Calculated properties

intermediate of the gas-phase protolysis Ru(dmpd)2 + HI → Ru(dmpd)I + Hdmpd, singlet, whose only reacting bonds are the old Ru-C and the new H-C; Hdmpd: 2,4-dimethyl-1,3-pentadiene, dmpd: 2,4-dimethylpentadienyl by ωB97X-D3(BJ) → H–C distance (bond formed in the reaction) 1.19 Å, Mayer bond order of the H–C bond formed in the reaction 0.68
the reaction Si2H6* + Cl* → SiH3SiH2* + HCl* on Ni/Si-terminated NiSi(010) (axes b < a < c) by rev-vdW-DF2 (remark: not checked against measurements; an adsorbate has partly split) → ΔE_rxn (species adsorbed separately) 0.94 eV
dissociation of adsorbed CH2C(CH)CH2 into adsorbed CH2C(C)CH2 and H on the Al/Ru-terminated RuAl(110) surface by harmonic transition-state theory on RPBE//rev-vdW-DF2 → decadic logarithm of the forward rate coefficient in s⁻¹ at 200 °C 6.8, decadic logarithm of the forward rate coefficient in s⁻¹ at 300 °C 7.9, decadic logarithm of the forward rate coefficient in s⁻¹ at 400 °C 8.7, base-10 logarithm of the per-site reverse rate constant in s⁻¹ at 300 °C and unit coverages 6.7
C diffusing along the Σ11 (113)[1-10] STGB of fcc Ag by RPBE (remark: the same calculation in r2SCAN missed its lab check) → Em(C_i) along [1-10] 0.60 eV, Em(C_i) along [33-2] 0.78 eV
an extra Mo atom in amorphous SrTiO3, charge 0, mean over cells by r²SCAN+rVV10 on r²SCAN geometries (remark: not checked against measurements; a learned potential made the glass; an electronic state is unsure; a saddle is unconfirmed) → Em (10 Å, from lowest-energy site) 3.85 eV
polar Pca2₁ phase of Hf0.5Zr0.5O2 with 3.12 cat.% Ge and 3.12 cat.% Ce, no applied stress, Hf15Zr15GeCeO64 quasirandom supercell (one configuration), homogeneous reversal via polar-spacer layer interchange by r²SCAN+rVV10 (remark: not checked against measurements) → energy of the polarization-reversed state with respect to the starting state, for a fixed dopant arrangement 2.0 meV per formula unit, c-axis spontaneous polarization, half the polarization change on switching 48.8 μC cm⁻²
β-phase Si3N4 (0001) surface functionalized with NH2 at 6.0 groups/nm² and NH at 6.0 groups/nm², etch step (*N)SiF3 + CHF3(g) → *N(CHF2) + SiF4(g) (CHF3 breaking the last Si-N back bond; once the site has reacted with 2 HF), 1.50 nm² surface cell by HSE06-D3(BJ)//r²SCAN+rVV10 with a ωB97M-V cluster correction (remark: r2SCAN+rVV10 missed its lab check on barriers) → activation energy Ea with respect to the adsorbed reactant state 3.65 eV, E(TS) − E(separated reactants) 3.33 eV, activation energy of the reverse reaction starting from the adsorbed products 4.01 eV, effective barrier (largest energy rise from an earlier to a later state along the pathway, including desorption) 3.65 eV
gas-phase ion-pair formation e⁻ + CrO2(OH)(OtBu) → CrO2(OH)⁻ + OtBu⁺ (rearranged) + e⁻ by r²SCAN-D4//ωB97X-D3(BJ) (remark: not checked against measurements; the double hybrid and the other functionals disagree) → thermochemical threshold at 0 K 7.14 eV
(0001)-oriented 4H-SiC in which every outermost silicon atom carries one hydrogen atom, etch step (*C)3SiH + H2O2(g) → (*C)2SiH(OH) + *C(OH) (H2O2 breaking the Si-C back bond), 0.98 nm² surface cell by RPBE//r²SCAN+rVV10 (remark: r2SCAN+rVV10 missed its lab check on barriers; a higher saddle may lie on the way; a lower path may exist; a structure isn't fully relaxed; on the hexagonally stacked one of this polytype's two terraces; other bonds change too; the saddle covers only part of the step; the saddle may be that of another motion) → Ea from an intermediate 5.70 eV, E(TS) − E(separated reactants) 1.55 eV, back-reaction barrier from an intermediate 5.31 eV
a-In-Ga-O (cation ratio In:Ga = 2:1), In atom (bonded to 5 O; 3.54 Å from the defect) at an O vacancy holding one H (charge +1; as H on metal; the missing O was bonded to 2 In and 1 Ga; nearest metals Ga at 1.9 Å, In at 2.1 Å, In at 2.2 Å, In at 3.4 Å and In at 3.6 Å) by HSE06 on r²SCAN geometries (remark: such values missed their lab check, which had only other elements; a learned potential made the glass) → C_Q (e²qQ/h) of ¹¹⁵In -182 MHz
a-Ga-Zn-O (cation ratio Ga:Zn = 2:1), O atom (bonded to 3 Ga; 3.63 Å from the defect) at interstitial H (charge -1; as a hydroxyl; nearest metals Ga at 2.4 Å, Zn at 2.5 Å, Zn at 2.7 Å, Ga at 3.2 Å and Ga at 3.2 Å) by r2SCAN (remark: not checked against measurements; a learned potential made the glass; metals trap two of the electrons; without the cell's charged background, about 0.2 eV higher per unit of positive charge; with the core hole its sign may differ) → O 1s binding energy shift in the initial-state approximation, relative to the O mean in the pristine film 0.48 eV, O 1s BE shift (initial state only, same atom, defective minus pristine) -0.11 eV
a-Ga-Zn-O (cation ratio Ga:Zn = 1:1), O atom (bonded to 2 Ga and 1 Zn; 2.90 Å from the defect) at an O vacancy holding one H (charge +1; as H on metal; the missing O was bonded to 2 Ga and 1 Zn; nearest metals Ga at 1.8 Å, Ga at 2.7 Å, Zn at 3.0 Å, Zn at 3.5 Å and Ga at 3.6 Å) by LAK on r²SCAN geometries (remark: such values missed their lab check; a learned potential made the glass) → C_Q(¹⁷O) 5.19 MHz
adsorbed MoOI2 on the Mo–Si-terminated t-MoSi2(110) surface (t = tetragonal) by detailed balance with unit sticking on rev-vdW-DF2 (remark: this method missed its lab check on binding energies) → desorption rate constant at 200 °C, log10(k/s⁻¹) -35.8, desorption rate constant at 300 °C, log10(k/s⁻¹) -26.2, desorption rate constant at 400 °C, log10(k/s⁻¹) -19.4
a-In-Ga-O (cation ratio In:Ga = 3:1), In atom (bonded to 5 O at 2.06 to 2.18 Å), defect-free, melt-quenched sample 8 by r2SCAN (remark: such values missed their lab check, which had only other elements; a learned potential made the glass) → C_Q (e²qQ/h) of ¹¹⁵In 262 MHz, EFG asymmetry parameter η 0.60
α-aluminum(III) oxide [#167], pair made of an interstitial copper atom and a lanthanum dopant on an aluminum site (Cu_i–La_Al), charge +3, spin 1, about C1 symmetry, nucleus: Al with 6 O at 1.80 to 1.98 Å and 1 Cu at 2.27 Å, 2.27 Å from the atom with the most spin by HSE06 → quadrupole coupling constant CQ(²⁷Al) -1.04 MHz, EFG asymmetry parameter η 0.40, Voronoi atomic spin population ρ -0.007 electrons, s-orbital spin population in the atom's PAW sphere -0.001 electrons, atomic p spin population ρp (PAW sphere) -0.002 electrons, d-orbital spin population in the atom's PAW sphere -0.001 electrons
hafnium(IV) silicate [#141], pair made of a lanthanum dopant on a hafnium site and a lanthanum dopant on a hafnium site (La_Hf–La_Hf), charge 0, spin 1, about C1 symmetry, nucleus: Si with 4 O at 1.59 to 1.65 Å, 1.65 Å from the atom with the most spin by DD-PBE0 on HSE06 geometries (remark: the defect's images may have set the spin's place; the isotropic part lacks core polarization) → isotropic hyperfine constant a(²⁹Si) 12.9 MHz, ²⁹Si anisotropic hyperfine parameter b (with A∥ = a + 2b) -0.48 MHz